According to r2SCAN+rVV10, the reaction Mg* + 2 F* + 2 H2(g) → Mg vacancy + MgH2(g) + 2 HF(g) at a top Mg atom (originally bonded to 5 F) on MgF2(110) (1.58 nm² cell) (remark: this method missed its lab check on which materials etch) has an overall reaction energy per atom removed of 9.69 eV.
At the rev-vdW-DF2//r2SCAN+rVV10 level, the reaction Hf* + 4 Cl* + 3 HI(g) → Hf vacancy + HfClI3(g) + 3 HCl(g) at a top Hf atom (originally bonded to 4 O and 3 Cl) on chlorine-terminated m-HfO2(-111) with a Cl surface density of 9.2 nm⁻² (surface area of 1.31 nm² per cell) (remark: r2SCAN+rVV10 missed its lab check on which materials etch; includes the strain of a crowded layer; may include a rearrangement of the surface) shows an overall reaction energy per atom removed of 1.23 eV.
At the r2SCAN+rVV10 level, the reaction La* + 3 F* + DME(g) → La vacancy + LaF3(DME)(g) (DME = 1,2-dimethoxyethane) at a top La atom (originally bonded to 9 F) on LaF3(0001) (1.33 nm² cell) (remark: not checked against measurements) shows an overall reaction energy per atom removed of 4.80 eV.
According to ωB97M-V//r2SCAN+rVV10, the reaction Sn* + 4 F* + 4 CH4(g) → Sn vacancy + Sn(CH3)4(g) + 4 HF(g) at a top Sn atom (originally bonded to 6 F) on SnF4(001) facet (surface area of 1.65 nm² per cell) (remark: r2SCAN+rVV10 missed its lab check on which materials etch) has an overall reaction energy per atom removed of 7.22 eV.
At the r2SCAN+rVV10 level, the reaction Hf* + 4 F* + 3 CH4(g) → Hf vacancy + HfF(CH3)3(g) + 3 HF(g) at a top Hf atom (originally bonded to 6 F) on HfF4(100) facet (surface area of 1.52 nm² per cell) (remark: this method missed its lab check on which materials etch) shows an overall reaction energy per atom removed of 10.88 eV.
At the RPBE//r2SCAN+rVV10 level, the reaction Hf* + 4 F* + NH3(g) → HfF4(NH3)(g) at the added Hf atom (originally bonded to 6 F) on HfF4(100) carrying one additional HfF4 formula unit (surface area of 1.52 nm² per cell) (remark: not checked against measurements) shows an overall reaction energy per atom removed of -0.86 eV.
At the rev-vdW-DF2//r2SCAN+rVV10 level, the reaction Ga* + 3 F* + Al(CH3)3(g) → GaF2(CH3)(g) + AlF(CH3)2(g) at the added Ga atom (originally bonded to 6 F) on GaF3(01-12) carrying one additional GaF3 formula unit (surface area of 2.01 nm² per cell) (remark: r2SCAN+rVV10 missed its lab check on which materials etch) shows an overall reaction energy per atom removed of 0.52 eV.
According to ωB97M-V//r2SCAN+rVV10, the reaction Al* + 3 CF3COOH(g) → Al vacancy holding 3 H + Al(CF3COO)3(g) at a top Al atom (originally bonded to 3 O) on clean α-Al2O3(0001) surface (surface area of 1.37 nm² per cell) (remark: r2SCAN+rVV10 missed its lab check on which materials etch) has an overall reaction energy per atom removed of -1.91 eV.
At the rev-vdW-DF2//r2SCAN+rVV10 level, the reaction Y* + 3 Hacac(g) → Y vacancy holding 3 H + Y(acac)3(g) at a top Y atom (originally bonded to 5 O) on bare bixbyite Y2O3(111) (1.94 nm² cell) (remark: r2SCAN+rVV10 missed its lab check on which materials etch) shows an overall reaction energy per atom removed of -1.46 eV.
At the HSE06-D3(BJ)//r2SCAN+rVV10 level, the reaction In* + 3 F* + 2 Si(CH3)3(OCH3)(g) → In vacancy + InF(OCH3)2(g) + 2 SiF(CH3)3(g) at a top In atom (originally bonded to 6 F) on InF3(01-12) (1.17 nm² cell) (remark: r2SCAN+rVV10 missed its lab check on which materials etch) shows an overall reaction energy per atom removed of 4.44 eV.
At the rev-vdW-DF2//r2SCAN+rVV10 level, the reaction Al* + 3 F* + HCOOH(g) → Al vacancy + AlF2(HCOO)(g) + HF(g) at a top Al atom (originally bonded to 5 F) on amorphous AlF3 (1.39 nm² cell) (remark: r2SCAN+rVV10 missed its lab check on which materials etch; one site of one small amorphous model) shows an overall reaction energy per atom removed of 3.43 eV.
According to HSE06-D3(BJ)//r2SCAN+rVV10, the reaction Sc* + 3 F* + 3 HBr(g) → Sc vacancy + ScBr3(g) + 3 HF(g) at a top Sc atom (originally bonded to 5 F) on ScF3(100) at its fivefold site (1.62 nm² cell) (remark: r2SCAN+rVV10 missed its lab check on which materials etch; the vacancy's form may be peculiar to r2SCAN+rVV10) has an overall reaction energy per atom removed of 5.92 eV.
At the r2SCAN+rVV10 level, the etch reaction YF3(s) + 2 Hacac(g) → YF(acac)2(g) + 2 HF(g) of bulk solid phase of YF3 in Pnma shows an overall reaction energy per atom removed of 3.60 eV.
According to HSE06-D3(BJ)//r2SCAN+rVV10, the reaction Ni* + 2 Cl* + 2 H2O(g) → Ni vacancy + Ni(OH)2(g) + 2 HCl(g) at a top Ni atom (originally bonded to 5 Cl) on NiCl2(10-14) (1.44 nm² cell) (remark: r2SCAN+rVV10 missed its lab check on which materials etch) has an overall reaction energy per atom removed of 5.07 eV.
According to r2SCAN+rVV10, the etch reaction 1/2 In2O3(s) + 3 HCl(g) + CO(g) → InCl3(CO)(g) + 1.5 H2O(g) of bulk solid phase of In2O3 in Ia-3 (remark: the last uptake includes an O atom's return to its site) has an overall reaction energy per atom removed of -0.47 eV.
At the RPBE//r2SCAN+rVV10 level, the reaction Cu* + Hhfac(g) + PMe3(g) → Cu(hfac)(PMe3)(g) + 0.5 H2(g) at the added Cu atom (originally bonded to 3 Cu) on (111) surface of copper with one adatom (surface area of 1.37 nm² per cell) (remark: not checked against measurements) shows an overall reaction energy per atom removed of -0.87 eV.
At the r2SCAN+rVV10 level, the reaction Li* + F* + HBr(g) → Li vacancy + LiBr(g) + HF(g) at a top Li atom (originally bonded to 5 F) on LiF(100) (1.18 nm² cell) (remark: this method missed its lab check on which materials etch) shows an overall reaction energy per atom removed of 3.66 eV.
At the HSE06-D3(BJ)//r2SCAN+rVV10 level, the reaction Zr* + 4 F* + CH4(g) → Zr vacancy + ZrF3(CH3)(g) + HF(g) at a top Zr atom (originally bonded to already come out onto the surface, 6.4 Å from its site, and has 6 F) on F-covered monoclinic ZrO2(-111), 18.0 F atoms/nm² (1.33 nm² cell of a rebuilt version of the surface) (remark: r2SCAN+rVV10 missed its lab check on which materials etch; the surface has many rebuilt forms, and lower ones may exist; the surface is metastable, as it has a lower form) shows an overall reaction energy per atom removed of 4.72 eV.
According to r2SCAN+rVV10, the etch reaction CoCl2(s) + HNMe2(g) → CoCl(NMe2)(g) + HCl(g) of bulk solid phase of CoCl2 in R-3m has an overall reaction energy per atom removed of 3.14 eV.
At the HSE06-D3(BJ)//r2SCAN+rVV10 level, the reaction Pb* + 2 F* + CH3OH(g) → Pb vacancy + PbF(OCH3)(g) + HF(g) at a top Pb atom (originally bonded to 7 F) on β-PbF2(111) (1.35 nm² cell) (remark: r2SCAN+rVV10 missed its lab check on which materials etch; the vacancy's form may be peculiar to r2SCAN+rVV10) shows an overall reaction energy per atom removed of 3.63 eV.
According to r2SCAN+rVV10, the reaction Mo* + 2 HCOOH(g) → Mo(HCOO)2(g) + H2(g) at the added Mo atom (originally bonded to 4 Mo) on Mo(110) with an adatom (1.75 nm² cell) (remark: not checked against measurements) has an overall reaction energy per atom removed of 1.20 eV.
At the ωB97M-V//r2SCAN+rVV10 level, the reaction Ga* + 3 F* + Zn(C2H5)2(g) → Ga vacancy + GaF2(C2H5)(g) + ZnF(C2H5)(g) at a top Ga atom (originally bonded to 3 F and 2 O) on fluorinated beta-Ga2O3(010), 11.6 F/nm² (surface area of 1.37 nm² per cell) (remark: r2SCAN+rVV10 missed its lab check on which materials etch; the surface is metastable, as it has a lower form) shows an overall reaction energy per atom removed of 4.18 eV.
According to rev-vdW-DF2//r2SCAN+rVV10, the etch reaction LaCl3(s) + 3 CH4(g) → La(CH3)3(g) + 3 HCl(g) of bulk solid phase of LaCl3 in P63/m (remark: only r2SCAN+rVV10 has a lab check's verdict) has an overall reaction energy per atom removed of 11.29 eV.
At the RPBE//r2SCAN+rVV10 level, the etch reaction TiO2(s) + 4 Hacac(g) → Ti(acac)4(g) + 2 H2O(g) of bulk TiO2 in I41/amd (remark: only r2SCAN+rVV10 has a lab check's verdict) shows an overall reaction energy per atom removed of 1.45 eV.